Calculated properties

* monoclinic HfO2 (space group P21/c), tin substitutional on hafnium, spin-polarized, total moment 1 μB at charge state -1 and 0 μB at charge state -2: r2SCAN + one-dimensional multiphonon theory with HSE06 coupling (remark: one charge is never the lowest (negative U); such values missed their lab check badly, and real capture can be far faster) direct multiphonon capture cross-section at 300 K (electron capture at charge -1) 2.5e-16 cm²
* amorphous 1:1:2 indium-gallium-zinc oxide, O atom (bonded to 1 In, 1 Ga and 1 Zn; 2.56 Å from the defect) at interstitial H (charge -1; as H on metal; nearest metals Zn at 1.7 Å, In at 2.1 Å, Zn at 2.3 Å, Ga at 2.6 Å and In at 3.2 Å): HSE06 on r2SCAN geometries (remark: such values missed their lab check; a learned potential made the glass; usually not the lowest form at this charge) quadrupole coupling C_Q of ¹⁷O 4.83 MHz
* reduced-density amorphous InGaZnO4 (ρ = 5.53 g cm⁻³), O atom (bonded to 1 Ga and 3 Zn; 3.78 Å from the defect) at an O vacancy holding two H (charge +2; as one H on metal and a hydroxyl; the missing O was bonded to 1 In and 2 Ga; nearest metals Ga at 1.7 Å, In at 2.2 Å, Ga at 2.5 Å, Zn at 3.0 Å and Ga at 3.5 Å): HSE06 on r2SCAN geometries (remark: such values missed their lab check; a learned potential made the glass) quadrupole coupling C_Q of ¹⁷O -1.98 MHz
* amorphous Al2O3 with 7.2 OH per nm², reaction [C6H6N]* + MoOF4 → F* + [C6H6N]MoOF3 at a full inhibitor layer of aniline (bound by aniline + OH* → C6H6N* + H2O; 4.5 per nm²), 1.11 nm² cell, gas at 10 Pa: transition-state theory on optB88-vdW//r2SCAN+rVV10 (remark: not checked against measurements; from a constrained structure, not a true saddle; in the adsorbed product the ligand only bridges to the surface; one patch of a glass that a learned potential made; the slab has a lower form; the top may be a constrained point on the way into the layer; with estimated vibrations) log10 of the net rate per site in s⁻¹, ignoring competing reactions (250 °C) -4.5, log10 of the net rate per site in s⁻¹, ignoring competing reactions (400 °C) -3.5, log10 of the net rate per site in s⁻¹, ignoring competing reactions (550 °C) -2.8
* aqueous Si(OH)2F-H + H2O reaction (Si-H cleavage), associative mechanism, in pure water, 3 extra water molecules treated explicitly: DLPNO-CCSD(T)/CBS//B3LYP-D4 plus ωB97M-V/SMD solvation (remark: this method missed its lab check) Gibbs energy of the reactant complex relative to the separated reactants (25 °C) 11.8 kJ/mol, Gibbs energy of the first transition state relative to the separated reactants (Si-O forms and 2 H transfers, 25 °C) 78.7 kJ/mol, Gibbs energy of the intermediate relative to the separated reactants (adduct, 25 °C) 71.5 kJ/mol, Gibbs energy of the second transition state relative to the separated reactants (Si-H breaks and H transfer, 25 °C) 93.7 kJ/mol, Gibbs energy of the product complex relative to the separated reactants (25 °C) -70.0 kJ/mol
* reaction (Cp)* → CHCHCHCHCH* on Si-terminated CoSi2(111): rev-vdW-DF2 (remark: this method missed its lab check) activation barrier from the adsorbed reactant 0.92 eV
* monoclinic Ga2O3, niobium substitutional on gallium, Wyckoff position 4i, 6-fold coordinated by O, average bond length 2.00 Å: r2SCAN Bader charge of the Nb atom (defect charge +2) 2.92 e, Bader charge of the Nb atom (defect charge +1) 2.53 e
* the reaction SiFI2* → SiI2* + F* on Si-terminated PtSi(011) (axes b < a < c): harmonic transition-state theory on RPBE//rev-vdW-DF2 log10 of the forward rate constant in s⁻¹ (200 °C) 2.0, log10 of the forward rate constant in s⁻¹ (300 °C) 3.7, log10 of the forward rate constant in s⁻¹ (400 °C) 5.0, log10 of the backward rate constant in s⁻¹ (300 °C, per site at unit coverages) 2.1
* adsorbed H2S on a bare β-Si3N4 (10-10) surface, molecularly adsorbed at 0.76 per nm²: HSE06-D3//r2SCAN+rVV10 (remark: not checked against measurements) adsorption energy (negative if bound) -1.25 eV
* 4H-SiC (space group P63mc), cobalt substitutional on silicon, 4H polytype, charge -1, spin 2, on the hexagonal site of Si, about Cs symmetry, nucleus: Si with 4 C at 1.85 to 1.90 Å, 3.07 Å from the atom with the most spin, mean of 3 alike: HSE06 (remark: the ground state is unsure; the isotropic part lacks core polarization) isotropic ²⁹Si hyperfine coupling a -4.83 MHz, axial ²⁹Si hyperfine coupling b (A∥ = a + 2b) -0.72 MHz
* CH2OH adsorbate on Mo3Si(110), Si-terminated: RPBE//rev-vdW-DF2 (remark: the same calculation in rev-vdW-DF2 missed its lab check) formation energy (against CH4(g), H2O(g) and H2(g)) 1.60 eV
* hexagonal La2O3 (space group P-3m1), complex formed by a silicon substitutional on lanthanum and interstitial hydrogen, lowest-energy structure taken separately for each charge: DD-r2SCAN (remark: not checked against measurements) relaxation volume (charge -2, Fermi level at the valence band top) 6.9 Å³, relaxation volume (charge -2, Fermi level at the conduction band bottom) 6.0 Å³, slope of the formation energy with tensile biaxial strain in the (001) plane (charge -2, Fermi level at the valence band top) -94 meV/%, slope of the formation energy with tensile strain under uniaxial stress along [100] (charge -2, Fermi level at the valence band top, minimum over orientations) -40 meV/%, slope of the formation energy with tensile strain under uniaxial stress along [100] (charge -2, Fermi level at the valence band top, maximum over orientations) -4 meV/%
* TiSi (space group Pnma), freestanding 0.73 nm (010) film, 4-layer slab at 300 K, current in the [001] direction: RPBE on rescaled r2SCAN geometries (remark: not checked against measurements; very sensitive to the Fermi level) ballistic conductance per width 2.56 G₀/nm, ballistic conductance per cross-sectional area 0.270 ×10¹⁵ S/m², ratio to the bulk's ballistic conductance per area 1.15, ratio to the bulk's conductivity (at the same constant relaxation time) 0.653
* INT2 for aqueous H3PO4-assisted Si–N hydrolysis of the Si3N4 model cluster Si(NH2)2F-N(SiH3)2, 3 further explicit waters, etchant at 1 mol/L, associative path; at this point: adduct: ωB97M-V/SMD//B3LYP-D4 Si-N Wiberg bond order (bond to the leaving group) 0.73, intrinsic atomic orbital charge on the central Si 1.81 e, intrinsic atomic orbital charge on the leaving N -1.33 e, Si-O Wiberg bond order (new bond) 0.68
* GaN(10-10) surface carrying 12.2 adsorbed fluorine atoms per nm², with no adsorbates beforehand, 0.99 nm² surface cell: HSE06//r2SCAN+rVV10 (remark: a rebuilt layer, which a real surface needn't reach) shift of the vacuum level from the unmodified surface (against the potential deep in the slab) 2.14 eV
* isolated slab with 6 metal-atom layers built from bulk antipolar Pbca Hf0.5Zr0.5O2 in the (001) orientation, layered order with alternate Hf and Zr planes, 10.0 × 5.2 × 5.1 Å reference cell for indices, +1.5% biaxial lattice strain, no surface passivation: r2SCAN+rVV10 (remark: not checked against measurements) mean bond length in cation layer 1 (counted from the surface, mean of both faces) 2.059 Å, mean bond length in cation layer 2 (counted from the surface, mean of both faces) 2.153 Å, mean bond length in cation layer 3 (counted from the surface, mean of both faces) 2.151 Å
* reaction Hf(N(CH3)2)2(NH2)* + H* → Hf(N(CH3)2)(NH2)* + HN(CH3)2* on Hf/N-terminated HfN(100): r2SCAN+rVV10//rev-vdW-DF2 (remark: the same calculation in rev-vdW-DF2 missed its lab check; the program warned about an electronic state; a lower minimum lies just before the saddle; only an estimate, as no saddle converged) activation barrier from the separately adsorbed reactants 1.90 eV
* layered hexagonal ZnO doped with 66.7 cat% Mg, held flat, wz (0001) in-plane lattice, ε∥ = +1%, 1 SQS, Mg32Zn16O48: r2SCAN+rVV10 mean Bader charge of Mg 1.74 e, mean Bader charge of Zn 1.29 e, mean Bader charge of O -1.59 e
* wurtzite GaN with Mg on 8.33% of the cation sites and Zr on 8.33% of the cation sites, (0001) film at 0% biaxial strain, one quasi-random Ga40Mg4Zr4N48 cell: r2SCAN+rVV10 volume per cation site 23.49 Å³, c/a ratio 1.606, mean internal parameter u 0.3808, mean in-plane stress (positive if tensile) 0.0 GPa
* gas-phase dissociative ionization e⁻ + ZnCl(dmp) → Zn(dmp)⁺ + Cl + 2 e⁻, dmp: 3-dimethylaminopropyl: ωB97M-V//ωB97X-D3(BJ) (remark: not checked against measurements) thermochemical threshold energy at 0 K 10.58 eV
* TiN(100) slab with N/Ti termination and a CH3 adsorbate layer, surface cell area 1.07 nm²: optB88-vdW//rev-vdW-DF2 (remark: not checked against measurements) mean adsorption energy per adsorbate (negative if bound) (9.3 per nm²) -1.50 eV, mean adsorption energy per adsorbate (negative if bound) (10.2 per nm²) -1.33 eV
* amorphous WO3 with 4.1 OH per nm² (a model of tungsten's native oxide), reaction RuCp2 → C10H9Ru* + H* (by C-H scission; RuCp2 = bis(cyclopentadienyl)ruthenium), 1.46 nm² cell, gas at 10 Pa: transition-state theory on HSE06-D3(BJ)//r2SCAN+rVV10 (remark: r2SCAN+rVV10 missed its lab check on sticking probabilities; one patch of a glass that a learned potential made; with estimated vibrations) log10 of the rate constant of the reaction from the adsorbed state in s⁻¹ (250 °C) -0.8
* aqueous Si-Sn scission with OH⁻ as the etching species (SiF3-SnH3 cluster for SiGeSn), 3 added explicit waters, c(etchant) = 1 mol/L, along the associative path: ωB97M-V/C-PCM//B3LYP-D4 (remark: this method missed its lab check; no saddle was found, so a constrained structure stands in for it; in ωB97M-V/SMD it lies below a neighboring minimum, so is no barrier from that side) Gibbs energy of the first transition state relative to the separated reactants (Si-O forms and H transfer, 25 °C) 34.8 kJ/mol
* OH-terminated amorphous TiO2 (4.1 OH nm⁻²), reaction O-H* + MoCl5 → O-MoCl4* + HCl at a full inhibitor layer of ethanol (bound by EtOH + OH* → C2H5O* + H2O; 4.1 per nm²), less one molecule per cell,, 1.46 nm² supercell: rev-vdW-DF2//r2SCAN+rVV10 (remark: not checked against measurements; from a constrained structure, not a true saddle; one patch of a glass that a learned potential made; the products lie above the transition state) transition-state energy (relative to the separated reactants) -0.27 eV, shift of the transition-state energy by the inhibitor (inhibited less uninhibited surface, each at its best site) 0.44 eV